ordered PbZr0.5Ti0.5O3 (#160), platinum-on-lead substitution (Pt_Pb), 3a site, CN = 9 (O), d_avg = 2.77 Å
functional: r²SCAN with HSE06 band edges
remark: spin-orbit coupling matters here, and is left out; less sure for a partly filled d or f shell; a charge may not be stable; the host's gap is unsure
charge-state transition level (4+/3+) referenced to the VBM: 0.35 eV
charge-state transition level (4+/3+) under the CBM: 3.53 eV
charge-state transition level (3+/2+) referenced to the VBM: 0.51 eV
charge-state transition level (3+/2+) under the CBM: 3.37 eV

one extra Sn atom in phosphosilicate glass whose P:Si atomic ratio is 1:8, mean of per-cell minimum-energy sites
functional: r²SCAN
remark: not checked against measurements; the glass is a bond-switching model
charge-state transition level (2+/0) referenced to the VBM: 2.57 eV

cubic SrTiO3 (Pm-3m), Re on Sr's site
functional: HSE06
remark: spin-orbit coupling matters here, and is left out; less sure for a partly filled d or f shell; an unsure finite-size correction; the host's gap is unsure
charge-state transition level (5+/4+) referenced to the VBM: 1.58 eV
charge-state transition level (5+/4+) under the CBM: 1.75 eV

inverse spinel Zn2SnO4 (#91), boron-on-tin substitution (B_Sn)
functional: r²SCAN with HSE06 band edges
remark: not converged with the cell's size; a charge may not be stable; the carriers may be the host's own; the host's gap may be too narrow; the carriers probably lie mostly on the host's atoms; this method missed its lab check
charge-state transition level (3+/2+) referenced to the VBM: 0.11 eV
charge-state transition level (3+/2+) under the CBM: 3.16 eV

sapphire (Al2O3), interstitial silver (Ag_i), net magnetization 2 μB (q = +3), 1 μB (q = +2)
functional: HSE06
remark: the same atoms are lower as another defect
charge-state transition level (3+/2+) referenced to the VBM: 1.03 eV
charge-state transition level (3+/2+) under the CBM: 7.08 eV

MgO, carbon-on-oxygen substitution (C_O), total magnetic moment 1 μB for q = +3 and 2 μB for q = +2, metastable configuration at q = +3
functional: r²SCAN
remark: it has rearranged away from the named sites; one charge is never the lowest (negative U); this method missed its lab check
charge-state transition level (3+/2+) referenced to the VBM: 0.46 eV
charge-state transition level (3+/2+) under the CBM: 5.23 eV

GaAs, arsenic-hydrogen pair (As_Ga–H_i), total magnetic moment 0 μB for q = +1 and 1 μB for q = 0, metastable configuration at q = +1
functional: r²SCAN
remark: one charge is never the lowest (negative U); this method missed its lab check
charge-state transition level (+/0) referenced to the VBM: 0.40 eV
charge-state transition level (+/0) under the CBM: 0.56 eV

monoclinic HfO2 (#14), carbon-lanthanum pair (C_O–La_Hf), 4-coordinate O site, mean O–Hf bond length 2.20 Å, spin-only moments 0 μB (charge -1) and 1 μB (charge -2), charge -2 in a higher-lying local minimum
functional: HSE06
charge-state transition level (-/2-) referenced to the VBM: 3.94 eV
charge-state transition level (-/2-) under the CBM: 1.78 eV

Al2SbAs (P-4m2), interstitial O, an ordered alloy
functional: r²SCAN+rVV10 with HSE06 band edges
remark: not converged with the cell's size; a lower state may be missing; spin-orbit coupling matters here, and is left out
charge-state transition level (0/-) referenced to the VBM: 0.41 eV
charge-state transition level (0/-) under the CBM: 0.92 eV

ordered Mg0.125Zn0.875Se (#216), interstitial aluminum (Al_i), alloy with an ordered atomic arrangement
functional: r²SCAN with HSE06 band edges
remark: a lower state may be missing; the guest may have taken a host atom's site; an unsure finite-size correction; the host's gap may be too narrow
charge-state transition level (3+/+) referenced to the VBM: 1.59 eV
charge-state transition level (3+/+) under the CBM: 0.90 eV

As2Se3 (#12), cadmium-on-arsenic substitution (Cd_As), 4i Wyckoff site, 6 Se neighbours, mean distance 2.68 Å
functional: DD-RSH-CAM + a hydrogenic model with r²SCAN's band mass
remark: this method missed its lab check
charge-state transition level (0/-) referenced to the VBM: 0.00 eV
charge-state transition level (0/-) under the CBM: 0.94 eV

4H-SiC (P63mc), vacancy of Si next to interstitial F, on the quasi-cubic site of Si, net spin 2 μB at charge -1 and 1 μB at charge -2
functional: r²SCAN
remark: the spin is unsure; this method missed its lab check
charge-state transition level (-/2-) referenced to the VBM: 2.17 eV
charge-state transition level (-/2-) under the CBM: 0.44 eV